Task: estimate the CCSD(T)//ωB97X-D3(BJ) result for the formation of the IrBr⁺/Br⁻ ion pair in electron collisions with free IrBr2 molecules (remark: not checked against measurements).
Answer: thermochemical threshold at 0 K 8.96 eV

Task: estimate the LC-ωPBE-D3(BJ)/SMD//B3LYP-D4 result for the aqueous cleavage of the Si-N bond of Si(NH2)2(OH)-N(SiH3)2 (a cluster model of silicon nitride) by water (helped by H3PO4) (3 further explicit waters, etchant at 1 mol/L, associative path) (remark: this method missed its lab check; the change with temperature is unreliable; probably overstates the barrier, as another protonated group would leave first; ωB97M-V's Si-N barriers are far below those from measured etch rates).
Answer: log10 k (Eyring, per bond, k in s⁻¹, 80 °C, 1 M etchant) 3.3 and log10 k (Eyring, per bond, k in s⁻¹, 160 °C, 1 M etchant) 5.0

Q: What does r2SCAN ΔSCF on r2SCAN+rVV10 geometries give for a Hf atom (in C11H24HfN3; bonded to 3 N and 5 C, and to O of the surface) of reacted HfCp(NMe2)3 (turned into C11H24HfN3 (with H from the slab, on O)) on hydroxylated monoclinic ZrO2(-111) surface (4.5 bridging OH/nm²) (θ = 0.75 nm⁻²) (remark: not checked against measurements; other products may be lower; less sure for a transition metal in a compound)?
A: The core-level shift (CLS) of Hf 4f7/2 referenced to Hf with 3 N and 5 C bonded neighbors in the isolated HfCp(NMe2)3 molecule is 0.08 eV, the initial-state part of the Hf 4f7/2 shift (relative to Hf bonded to 3 N and 5 C in gaseous HfCp(NMe2)3) is 0.90 eV and the final-state (screening) part of the Hf 4f7/2 shift (relative to Hf bonded to 3 N and 5 C in gaseous HfCp(NMe2)3) is -0.82 eV.

Q: What does HSE06 on r2SCAN geometries give for a Ga atom (bonded to 4 O at 1.81 to 1.87 Å) in amorphous In-Ga-Zn oxide (In:Ga:Zn = 3:1:1) (defect-free, quenched sample 2) (remark: such values missed their lab check; a learned potential made the glass)?
A: The ⁷¹Ga QCC (C_Q) is -21.4 MHz.